Compound; Symmetry; Case; Method; Remark; Result
cyclo[CH(CH2CH3)CH2CH2CH2CH2]* → cyclo[C(CH2CH3)CH2CH2CH2CH2]* + H* on Rh(111); -; -; rev-vdW-DF2; this method missed its lab check; "activation energy from the adsorbed reactant 0.86 eV; saddle-point energy with respect to the gaseous reactant -0.02 eV"
tetragonal copper dialuminide (CuAl2); #140; suspended (110)-oriented film, 0.99 nm in thickness,, 9-layer slab, Al-terminated on both sides, outermost Al–Al interlayer spacing 1.35 Å before relaxation; r2SCAN; -; "relaxed interlayer spacing d_1,2 (layers numbered from the top) 1.229 Å; relaxed interlayer spacing d_2,3 (layers numbered from the top) 0.913 Å; relaxed interlayer spacing d_3,4 (layers numbered from the top) 0.721 Å"
clean (10-10) surface of AlN; -; neutral Be atom on Al's site, 1.23 nm² slab cell; r²SCAN+rVV10; a carrier lies partly on the slab's underside; "Bader charge of the Be atom (in the top atomic layer) 1.73 e; Bader charge of the Be atom (in the third atomic layer) 1.73 e; Bader charge of the Be atom (in the sixth atomic layer) 1.73 e"
aqueous conversion of H3PO4 and GaCl2(NH2)(H2O) into NH3 and P(O)(OH)2(OGaCl2(H2O)); -; non-ionized species at 1 mol·L⁻¹ in pure water, solvent not modeled explicitly; r²SCAN-D4/SMD//B3LYP-D4; checked against only a few measurements; ΔG_rxn at 25 °C 20.2 kJ/mol
aqueous conversion of [MoCl(OH)3(H2O)2] (distorted octahedral, triplet) to [MoCl(OH)3(H2O)] (trigonal bipyramidal, triplet); -; water in the balanced reaction taken as liquid; ωB97M-V/SMD//B3LYP-D4 with no outer waters; not checked against measurements; ΔG° at 25 °C -0.6 kJ/mol
bulk Cu; Fm-3m; etch reaction Cu(s) + 2 HCl(g) + TMEDA(g) → CuCl2(TMEDA)(g) + H2(g) (TMEDA = tetramethylethylenediamine); RPBE//r²SCAN+rVV10; only r2SCAN+rVV10 has a lab check's verdict; total reaction energy per atom removed 0.04 eV
diamond cubic silicon; #227; boron substitutional complexed with an indium substitutional (B_Si–In_Si), charge -1, spin 1/2, about C3v symmetry, nucleus: Si with 1 B at 2.04 Å and 3 Si at 2.39 Å, 2.04 Å from the atom with the most spin, mean of 3 alike; HSE06; the isotropic part lacks core polarization; "Fermi-contact hyperfine coupling a for silicon-29 17.5 MHz; b(²⁹Si) (A∥ = a + 2b) -0.99 MHz"
Co(0001) (clean surface); -; "reaction Ru(tmm)(CO)3 → Ru(tmm)(CO)2* + CO* (Ru(tmm)(CO)3 = tricarbonyl(trimethylenemethane)ruthenium) at a full inhibitor layer of bis(dimethylamino)dimethylsilane (bound by SiMe2(NMe2)2 → SiC6H17N2* + ½ H2; 0.7 per nm²), lateral cell area: 1.47 nm²"; r²SCAN+rVV10; not checked against measurements; energy change of reaction from isolated reactants to adsorbed products -2.68 eV
protolytic elimination of HF from WOF4 + HI to form WOF3I in the gas phase; -; -; transition-state theory with Eckart tunneling on ωB97M-V//ωB97X-D3(BJ); this method missed its lab check on rates; "log10 of the ratio of reaction rate to collision rate at 100 °C in the high-pressure limit -12.5; log10 of the ratio of reaction rate to collision rate at 200 °C in the high-pressure limit -10.6; log10 of the ratio of reaction rate to collision rate at 300 °C in the high-pressure limit -9.4; log10 of the ratio of reaction rate to collision rate at 400 °C in the high-pressure limit -8.5"
(benzene)(1,3-cyclohexadiene)ruthenium adsorbed on amorphous SiO2 with 2.1 OSiMe3 and 2.1 OH per nm²; -; coverage 0.69 per nm², intact; r²SCAN+rVV10; "one small patch, and a learned potential made the glass; the surface is metastable, as it has a lower form"; "min. nonbonded d(H···O), H in adsorbate, O in surface 2.64 Å; largest Ru-C bond length change upon adsorption 0.038 Å; largest change in C-C bond length on adsorption 0.015 Å"
gas-phase DEA pathway from SiH(NH2) to the fragment anion NH2⁻ and its neutral counterpart SiH; -; -; r²SCAN-D4//ωB97X-D3(BJ); not checked against measurements; thermochemical threshold at 0 K 3.82 eV
lanthanum-doped HfO2/SiO2 on (001) silicon; -; "Si dangling bond (backed by two Si and one O) (charge +1; 0.9 Å into the Si from the Si/SiO2 interface at the channel's lower face; nearest its centre are Si at 0.0 Å, O at 1.6 Å and Si at 2.3 Å) in a stack"; PBEsol on HSE06 geometries; "atoms' shifts narrowly missed their lab check; one small model of the interface"; "defect-induced Si 2p core-level binding-energy shift without final-state effects, for an individual atom 0.0 Å from the defect centre 1.40 eV; defect-induced O 1s core-level binding-energy shift without final-state effects, for an individual atom 1.6 Å from the defect centre 0.98 eV; defect-induced initial-state Si 2p binding-energy shift averaged over 2 atoms 2.3 Å from the defect center 0.66 eV; defect-induced Si 2p core-level binding-energy shift without final-state effects, for an individual atom 3.0 Å from the defect centre 0.48 eV; defect-induced Si 2p core-level binding-energy shift without final-state effects, for an individual atom 3.2 Å from the defect centre 0.53 eV; defect-induced Si 2p core-level binding-energy shift without final-state effects, for an individual atom 3.4 Å from the defect centre 0.42 eV"